Computed values

1. diamond (C), B–H complex (B_C–H_i): r2SCAN E_bind for B_C^{-} + H_i^{+} ⇌ (B_C-H_i)^{0} (energy released on pairing) 2.48 eV, E_bind for B_C^{-} + H_i^{0} ⇌ (B_C-H_i)^{-} (energy released on pairing) -0.06 eV, E_bind for B_C^{-} + H_i^{-} ⇌ (B_C-H_i)^{2-} (energy released on pairing) -1.12 eV
2. monoclinic HfO2 (P21/c), Mg on Hf's site next to N on O's site: r2SCAN E_bind for Mg_Hf^{0} + N_O^{2+} ⇌ (Mg_Hf-N_O)^{2+} (energy released on pairing) 3.28 eV, E_bind for Mg_Hf^{2-} + N_O^{2+} ⇌ (Mg_Hf-N_O)^{0} (energy released on pairing) 1.74 eV, E_bind for Mg_Hf^{2-} + N_O^{-} ⇌ (Mg_Hf-N_O)^{3-} (energy released on pairing) -0.71 eV
3. wurtzite AlN (P6_3mc), B–Be complex (B_Al–Be_Al): HSE06 E_bind for B_Al^{0} + Be_Al^{0} ⇌ (B_Al-Be_Al)^{0} (energy released on pairing) 0.49 eV, E_bind for B_Al^{0} + Be_Al^{-} ⇌ (B_Al-Be_Al)^{-} (energy released on pairing) -0.01 eV
4. wurtzite GaN, C–Sc complex (C_Ga–Sc_Ga): r2SCAN E_bind for C_Ga^{2+} + Sc_Ga^{0} ⇌ (C_Ga-Sc_Ga)^{2+} (energy released on pairing) 0.65 eV, E_bind for C_Ga^{+} + Sc_Ga^{0} ⇌ (C_Ga-Sc_Ga)^{+} (energy released on pairing) 0.46 eV
5. β-Ga2O3, S–O complex (S_O–O_i): HSE06 (remark: S_O–O_i(+2) has rearranged away from the named sites) E_bind for Fermi energy at mid-gap (energy released on pairing) 1.70 eV
6. α-quartz O2Si (P3_221), Ga–N complex (Ga_Si–N_O): HSE06 (remark: the host may rearrange around Ga_Si–N_O(+3); Ga_Si–N_O(+3) may not be converged) E_bind for Ga_Si^{+} + N_O^{+} + h⁺ ⇌ (Ga_Si-N_O)^{3+} (energy released on pairing) 4.03 eV
7. 4H-SiC (P63mc), S on C's site next to Ti on Si's site: HSE06 E_bind for Fermi energy at the valence band edge (energy released on pairing) 0.83 eV, E_bind for Fermi energy at mid-gap (energy released on pairing) 0.83 eV, E_bind for Fermi energy at the conduction band edge (energy released on pairing) 1.49 eV, E_bind for neutral pair from neutral constituents (energy released on pairing) 1.62 eV
8. zinc-blende InP (F-43m), Zn on In's site next to a vacancy of In: HSE06 (remark: Zn_In–v_In(0) can rearrange into a lower defect; the host may rearrange around Zn_In–v_In(0); Zn_In–v_In can rearrange into a lower defect; v_In can rearrange into a lower defect) E_bind for Fermi energy at mid-gap (energy released on pairing) 1.27 eV
9. zincblende GeSi (F-43m), Sn–F complex (Sn_Ge–F_i), an ordered alloy: HSE06 (remark: Sn_Ge(0) can rearrange into a lower defect; F_i can rearrange into a lower defect) E_bind for Fermi energy at mid-gap (energy released on pairing) 0.04 eV, E_bind for Fermi energy at the conduction band edge (energy released on pairing) 0.04 eV
10. rocksalt MgO, vacancy–H complex (V_O–H_i): PBE0 (remark: the atom fills the vacancy) E_bind for V_O^{0} + H_i^{+} ⇌ (V_O-H_i)^{+} (energy released on pairing) 3.99 eV
11. baddeleyite (O2Zr), Cl–Mg complex (Cl_O–Mg_Zr): PBE0 E_bind for Cl_O^{+} + Mg_Zr^{2-} ⇌ (Cl_O-Mg_Zr)^{-} (energy released on pairing) 1.66 eV, E_bind for Cl_O^{0} + Mg_Zr^{2-} ⇌ (Cl_O-Mg_Zr)^{2-} (energy released on pairing) 1.33 eV
12. ZB AsGa, Ga–Li complex (Ga_As–Li_i): HSE06 E_bind for Ga_As^{0} + Li_i^{+} ⇌ (Ga_As-Li_i)^{+} (energy released on pairing) 0.26 eV, E_bind for Ga_As^{-} + Li_i^{+} ⇌ (Ga_As-Li_i)^{0} (energy released on pairing) 0.55 eV, E_bind for Ga_As^{2-} + Li_i^{+} ⇌ (Ga_As-Li_i)^{-} (energy released on pairing) 0.88 eV
13. hexagonal La2O3 (P-3m1), Hf on La's site next to a vacancy of La: HSE06 E_bind for Fermi energy at mid-gap (energy released on pairing) 0.63 eV
14. β-N4Si3, Si–Si complex (Si_N–Si_N): r2SCAN E_bind for Si_N^{+} + Si_N^{+} ⇌ (Si_N-Si_N)^{2+} (energy released on pairing) -0.24 eV, E_bind for Si_N^{-} + Si_N^{+} ⇌ (Si_N-Si_N)^{0} (energy released on pairing) 3.85 eV, E_bind for Si_N^{-} + Si_N^{-} ⇌ (Si_N-Si_N)^{2-} (energy released on pairing) 0.36 eV
15. cubic O3Y2 (Ia-3), Ge–vacancy complex (Ge_Y–V_Y): HSE06 (remark: Ge_Y–v_Y(-4) may not be converged) E_bind for Ge_Y^{-} + V_Y^{3-} ⇌ (Ge_Y-V_Y)^{4-} (energy released on pairing) -0.49 eV
16. cubic SZn, Ag–vacancy complex (Ag_Zn–V_Zn): r2SCAN (remark: the host may rearrange around Ag_Zn–v_Zn(0); Ag_Zn–v_Zn can rearrange into a lower defect) E_bind for Ag_Zn^{0} + V_Zn^{0} ⇌ (Ag_Zn-V_Zn)^{0} (energy released on pairing) 0.43 eV
17. monoclinic GaInO4Zn (P2/m), Al–Sn complex (Al_Zn–Sn_In), an ordered alloy: r2SCAN E_bind for Al_Zn^{+} + Sn_In^{+} ⇌ (Al_Zn-Sn_In)^{2+} (energy released on pairing) -0.32 eV
18. monoclinic HfO4Zr (Pc), La–W complex (La_Zr–W_Hf), an ordered alloy: r2SCAN E_bind for La_Zr^{0} + W_Hf^{2+} ⇌ (La_Zr-W_Hf)^{2+} (energy released on pairing) 0.29 eV, E_bind for La_Zr^{-} + W_Hf^{2+} ⇌ (La_Zr-W_Hf)^{+} (energy released on pairing) 0.59 eV, E_bind for La_Zr^{-} + W_Hf^{+} ⇌ (La_Zr-W_Hf)^{0} (energy released on pairing) 0.47 eV, E_bind for La_Zr^{-} + W_Hf^{0} ⇌ (La_Zr-W_Hf)^{-} (energy released on pairing) 0.17 eV, E_bind for La_Zr^{-} + W_Hf^{-} ⇌ (La_Zr-W_Hf)^{2-} (energy released on pairing) 0.04 eV, E_bind for La_Zr^{-} + W_Hf^{2-} ⇌ (La_Zr-W_Hf)^{3-} (energy released on pairing) 0.13 eV
19. rutile GeO2, As–F complex (As_Ge–F_O): HSE06 E_bind for As_Ge^{+} + F_O^{+} ⇌ (As_Ge-F_O)^{2+} (energy released on pairing) -0.55 eV, E_bind for As_Ge^{-} + F_O^{+} ⇌ (As_Ge-F_O)^{0} (energy released on pairing) 1.25 eV
20. theta-Al2O3, N–vacancy complex (N_O–V_Al): PBE0 (remark: N_O–v_Al can rearrange into a lower defect) E_bind for N_O^{+} + V_Al^{0} ⇌ (N_O-V_Al)^{+} (energy released on pairing) 4.46 eV, E_bind for N_O^{+} + V_Al^{-} ⇌ (N_O-V_Al)^{0} (energy released on pairing) 3.18 eV, E_bind for N_O^{0} + V_Al^{2-} ⇌ (N_O-V_Al)^{2-} (energy released on pairing) 1.04 eV
21. diamond-cubic Ge (Fd-3m), C–F complex (C_Ge–F_i): HSE06 E_bind for Fermi energy at the valence band edge (energy released on pairing) 0.40 eV, E_bind for Fermi energy at mid-gap (energy released on pairing) 0.14 eV, E_bind for Fermi energy at the conduction band edge (energy released on pairing) 0.14 eV, E_bind for neutral pair from neutral constituents (energy released on pairing) 0.14 eV
22. 2H-Se2W, vacancy–H complex (V_Se–H_i): HSE06 E_bind for Fermi energy at the valence band edge (energy released on pairing) 1.02 eV, E_bind for Fermi energy at mid-gap (energy released on pairing) 1.34 eV, E_bind for Fermi energy at the conduction band edge (energy released on pairing) 1.91 eV, E_bind for neutral pair from neutral constituents (energy released on pairing) 1.79 eV
23. bixbyite In2O3, F–Zn complex (F_O–Zn_In): HSE06 E_bind for F_O^{+} + Zn_In^{0} ⇌ (F_O-Zn_In)^{+} (energy released on pairing) 0.42 eV, E_bind for F_O^{+} + Zn_In^{-} ⇌ (F_O-Zn_In)^{0} (energy released on pairing) 0.73 eV
24. diamond cubic Si, N–Sn complex (N_Si–Sn_Si): HSE06 E_bind for Fermi energy at the valence band edge (energy released on pairing) 0.64 eV, E_bind for Fermi energy at mid-gap (energy released on pairing) 0.54 eV, E_bind for Fermi energy at the conduction band edge (energy released on pairing) 0.37 eV, E_bind for neutral pair from neutral constituents (energy released on pairing) 0.41 eV
25. wurtzite OZn (P6_3mc), Mg–vacancy complex (Mg_Zn–V_O): PBE0 E_bind for Mg_Zn^{0} + V_O^{2+} ⇌ (Mg_Zn-V_O)^{2+} (energy released on pairing) -0.20 eV, E_bind for Mg_Zn^{0} + V_O^{0} ⇌ (Mg_Zn-V_O)^{0} (energy released on pairing) -0.45 eV
26. zincblende CdTe (F-43m), P–vacancy complex (P_Te–V_Cd): r2SCAN (remark: P_Te–v_Cd can rearrange into a lower defect) E_bind for P_Te^{-} + V_Cd^{-} ⇌ (P_Te-V_Cd)^{2-} (energy released on pairing) -0.16 eV
27. c-BN, Mg–vacancy complex (Mg_B–V_B): HSE06 (remark: Mg_B–v_B(-4) may not be converged; Mg_B–v_B can rearrange into a lower defect; v_B(-3) may not be converged) E_bind for Mg_B^{-} + V_B^{3-} ⇌ (Mg_B-V_B)^{4-} (energy released on pairing) -1.77 eV
28. Si2N2O (Cmc21), C on N's site next to a vacancy of O: HSE06 E_bind for C_N^{0} + V_O^{2+} ⇌ (C_N-V_O)^{2+} (energy released on pairing) 0.05 eV, E_bind for C_N^{0} + V_O^{+} ⇌ (C_N-V_O)^{+} (energy released on pairing) 1.15 eV, E_bind for C_N^{0} + V_O^{0} ⇌ (C_N-V_O)^{0} (energy released on pairing) 0.24 eV, E_bind for C_N^{-} + V_O^{0} ⇌ (C_N-V_O)^{-} (energy released on pairing) 0.24 eV, E_bind for C_N^{-} + V_O^{-} ⇌ (C_N-V_O)^{2-} (energy released on pairing) -0.43 eV
29. 2H-S2W, O–O complex (O_S–O_S): r2SCAN E_bind for O_S^{0} + O_S^{0} ⇌ (O_S-O_S)^{0} (energy released on pairing) 0.20 eV